| compound | space group | theory | result | lab value |
|---|---|---|---|---|
| Mg1 O4 Zn3 | P63mc | DFT-r2SCAN | bulk modulus B0 143 GPa | - |
| fluorite-type nickel disilicide | - | DFT-r2SCAN | formation enthalpy -0.34 eV per atom | formation enthalpy = -94.2 kJ/mol (298 K) |
| B1 F24 P7 Pt2 | Pm | HSE06+D3 | calculated E_gap with SO coupling 3.76 eV; crystal density 3.13 g/cm3; energy above the lowest-energy combination of other phases 68 meV/atom | - |
| In1 Li1 Te4 Zn2 | Pmn21 | DFT-HSE06 | formation enthalpy -0.69 eV per atom | - |
| Cd1 Ge3 Li6 S4 Se4 Te2 | C2 | DFT-r2SCAN | formation enthalpy -0.90 eV per atom | - |
| C4 Mo1 Nb2 Ti1 | P21/m | DFT-r2SCAN | bulk modulus B0 302 GPa | - |
| Al1 Ni14 Ti1 | P4/mmm | DFT-r2SCAN | cell volume per atom 10.9 Å3/atom | - |
| Cd8 Mg27 Sn1 Te36 | P-4m2 | r2SCAN, without spin-orbit coupling, over all directions | effective mass of electrons 0.23 m_e | - |